First-principles data

wz-ZnO with a cation-site Cd concentration of 25%, film orientation (0001), biaxial strain +1%, one Zn36Cd12O48 SQS, switching path: uniform, via layered hexagonal
functional: DFT-PBEsol
remark: the same calculation in r2SCAN+rVV10 missed its lab check; real films switch at far lower fields
forward intrinsic coercive field (maximum-slope estimate from the switching path): 21.7 MV/cm
intrinsic E_c from the steepest slope of the path (backward): 21.9 MV/cm

wz-Al0.67Sc0.33N:Zn,Si with 2.08% Zn and 2.08% Si as percentages of all cation sites, 0 GPa, one Al30Sc16SiZnN48 quasirandom supercell, spatially uniform +P to −P switching through P6_3/mmc
functional: DFT (LDA)
remark: the same calculation in r2SCAN+rVV10 missed its lab check; real films switch at far lower fields
forward intrinsic coercive field (maximum-slope estimate from the switching path): 8.5 MV/cm
intrinsic E_c from the steepest slope of the path (backward): 7.7 MV/cm

Pca2₁ HfO2 with 12.5% Ti on the cation sites, ε = -2% (biaxial), (111) film, Hf28Ti4O64 SQS supercell, uniform P reversal, oxygen moving across the cation planes via a Pbcm structure
functional: DFT-PBEsol
remark: the same calculation in r2SCAN+rVV10 missed its lab check; real films switch at far lower fields
forward intrinsic coercive field (maximum-slope estimate from the switching path): 15.2 MV/cm
intrinsic E_c from the steepest slope of the path (backward): 14.6 MV/cm

Er-substituted polar orthorhombic ZrO2 with Er on 6.25% of cation sites and 1.56% of the O sites vacant to compensate it, (111) epitaxial film, biaxial strain of 0%, alloy modelled by one Zr30Er2O63 SQS, spatially uniform switching via a tetragonal structure
functional: DFT-PBEsol
remark: the same calculation in r2SCAN+rVV10 missed its lab check; real films switch at far lower fields
forward intrinsic coercive field (maximum-slope estimate from the switching path): 7.5 MV/cm
intrinsic E_c from the steepest slope of the path (backward): 6.4 MV/cm

polar orthorhombic (Pca21) Hf0.5Zr0.5O2 with Zn on 6.25% of the cation sites and W on 6.25% of the cation sites, stress-free, one quasi-random Hf14Zr14Zn2W2O64 cell, uniform polarization reversal with the polar and spacer layers swapping roles
functional: r2SCAN+rVV10
remark: this method missed its lab check; another path to the same state is lower; real films switch at far lower fields
forward intrinsic coercive field (maximum-slope estimate from the switching path): 12.7 MV/cm
intrinsic E_c from the steepest slope of the path (backward): 11.4 MV/cm

Hf0.5Zr0.5O2 in space group Pca2₁ (No. 29), (101) film with ε_xx = ε_yy = +2% in the film plane, one Hf16Zr16O64 SQS supercell, homogeneous reversal, former spacer layers carrying the polarization afterwards and former polar layers acting as spacers
functional: r2SCAN+rVV10
remark: this method missed its lab check; another path to the same state is lower; real films switch at far lower fields
forward intrinsic coercive field (maximum-slope estimate from the switching path): 16.6 MV/cm
intrinsic E_c from the steepest slope of the path (backward): 15.9 MV/cm

vacancy-compensated Li-doped wurtzite Zn0.67Mg0.33O (Li on 8.33% of cation sites, vacancies on 4.17% of O sites), 0 GPa, one Zn28Mg16Li4O46 quasirandom supercell, spatially uniform +P to −P switching through P6_3/mmc
functional: DFT-PBEsol
remark: the same calculation in r2SCAN+rVV10 missed its lab check; real films switch at far lower fields
forward intrinsic coercive field (maximum-slope estimate from the switching path): 10.9 MV/cm
intrinsic E_c from the steepest slope of the path (backward): 9.1 MV/cm

In-substituted polar orthorhombic HfO2 with In on 6.25% of cation sites and 1.56% of the O sites vacant to compensate it, ε = 0% (biaxial), (111) film, Hf30In2O63 SQS supercell, uniform P reversal, oxygen moving across the cation planes via a Pbcm structure
functional: DFT-r2SCAN
remark: the same calculation in r2SCAN+rVV10 missed its lab check; real films switch at far lower fields
forward intrinsic coercive field (maximum-slope estimate from the switching path): 20.6 MV/cm
intrinsic E_c from the steepest slope of the path (backward): 19.6 MV/cm